r2SCAN ΔSCF predicts that an In atom (with a share of the trapped electrons; neighbours O at 2.18, 2.19, 2.22 and 2.41 Å; nearest metal Zn at 2.59 Å; 2.67 Å from the defect) at interstitial H (charge -1; as a hydroxyl; nearest metals Zn at 2.4 Å, Zn at 2.4 Å, Ga at 2.6 Å, In at 2.7 Å and Ga at 3.0 Å) in amorphous multicomponent oxide with In, Ga and Zn cations in a mole ratio of 1:3:6 (remark: not checked against measurements; a learned potential made the glass; metals trap two of the electrons, and in HSE06 such forms are almost never as stable as charge +1; includes a lasting rearrangement of the glass; without the cell's charged background, about 0.2 eV higher per unit of positive charge) has a core-level In 3d binding-energy shift (relative to its element's mean in the defect-free film) of -0.39 eV.
PBEsol ΔSCF on HSE06 geometries gives an In atom (bonded to 3 O at 2.04 to 2.13 Å and 1 N at 2.31 Å; bonded to the added N; 5.9 Å into the amorphous InGa3Zn2O8 from the other interface) at an O vacancy with added N (charge +1; 6.7 Å into the amorphous InGa3Zn2O8 from the interface) in a stack of amorphous HfO2 on amorphous InGa3Zn2O8 (remark: atoms' shifts narrowly missed their lab check; one small model of the interface; includes a wider rearrangement of the stack) a core-level In 3d binding-energy shift (relative to the same atom without the defect) of 0.05 eV, an initial-state part of the In 3d shift (relative to the same atom without the defect) of 0.15 eV and a final-state (screening) part of the In 3d shift (relative to the same atom without the defect) of -0.10 eV.
LAK ΔSCF on r2SCAN geometries gives an In atom (neighbours O at 2.07, 2.07, 2.08, 2.09 and 2.18 Å; nearest metal Zn at 3.22 Å; 2.63 Å from the defect) at interstitial H (charge +1; as a hydroxyl; nearest metals Zn at 2.4 Å, In at 2.6 Å, In at 2.7 Å, In at 2.7 Å and Zn at 3.0 Å) in amorphous In-Zn oxide (In:Zn = 2:1) (remark: not checked against measurements; a learned potential made the glass; includes a lasting rearrangement of the glass; without the cell's charged background, about 0.2 eV higher per unit of positive charge) a core-level In 3d binding-energy shift (relative to its element's mean in the defect-free film) of -0.15 eV.
HSE06 ΔSCF on r2SCAN geometries gives an In atom (neighbours O at 2.12, 2.12, 2.20, 2.23, 2.27 and 2.30 Å; nearest metal Zn at 2.83 Å) in amorphous In-Ga-Zn oxide (In:Ga:Zn = 5:1:6) (defect-free, quenched sample 5) (remark: not checked against measurements; a learned potential made the glass) a core-level In 3d binding-energy shift (relative to its element's mean in the defect-free film) of -0.15 eV.
HSE06 ΔSCF on r2SCAN geometries gives the In-vacancy pair (In_Zn–V_Se) in zinc-blende ZnSe (charge +1, atom: In with 3 Se at 2.83 to 2.84 Å and 3 Zn at 3.55 to 3.62 Å, part of the defect) (remark: such values missed their lab check, which had only other elements) a core-level In 3d binding-energy shift (relative to In on Zn's site at charge +1) of -0.73 eV.
LAK ΔSCF on r2SCAN geometries predicts that an In atom (neighbours O at 2.12, 2.17, 2.17, 2.20 and 2.36 Å; H at 1.93 Å; nearest metal In at 3.16 Å; 1.93 Å from the defect) at an O vacancy holding two H (charge +2; as one H on metal and a hydroxyl; the missing O was bonded to 3 In and 1 Zn; nearest metals In at 2.1 Å, In at 2.2 Å, Zn at 2.7 Å, In at 2.7 Å and Zn at 2.9 Å) in amorphous In-Ga-Zn oxide (In:Ga:Zn = 3:1:1) (remark: not checked against measurements; a learned potential made the glass; without the cell's charged background, about 0.2 eV higher per unit of positive charge) has a core-level In 3d binding-energy shift (relative to its element's mean in the defect-free film) of 0.06 eV.
r2SCAN ΔSCF gives an In atom (with a share of the trapped electrons; neighbours O at 2.07, 2.09, 2.18 and 2.40 Å; nearest metal In at 2.66 Å; 2.68 Å from the defect) at interstitial H (charge -1; as a hydroxyl; nearest metals Ga at 2.3 Å, Ga at 2.6 Å, In at 2.6 Å, Ga at 2.6 Å and In at 2.7 Å) in non-crystalline In-Ga oxide of metal composition In:Ga = 1:1 (remark: not checked against measurements; a learned potential made the glass; metals trap two of the electrons, and in HSE06 such forms are almost never as stable as charge +1; includes a lasting rearrangement of the glass; without the cell's charged background, about 0.2 eV higher per unit of positive charge) a core-level In 3d binding-energy shift (relative to its element's mean in the defect-free film) of -0.46 eV.
HSE06 ΔSCF on r2SCAN geometries gives an In atom (with a share of the trapped electrons; neighbours O at 2.07, 2.14, 2.15 and 2.15 Å; nearest metal In at 2.95 Å; 4.33 Å from the defect) at interstitial H (charge -1; as a hydroxyl; nearest metals In at 2.4 Å, In at 2.5 Å, In at 2.7 Å, In at 2.9 Å and Ga at 3.2 Å) in amorphous In-Ga-Zn oxide (In:Ga:Zn = 10:1:1) (remark: not checked against measurements; a learned potential made the glass; it may ionize in a larger cell; metals trap two of the electrons, and in HSE06 such forms are almost never as stable as charge +1; includes a lasting rearrangement of the glass; without the cell's charged background, about 0.2 eV higher per unit of positive charge) a core-level In 3d binding-energy shift (relative to its element's mean in the defect-free film) of -0.04 eV.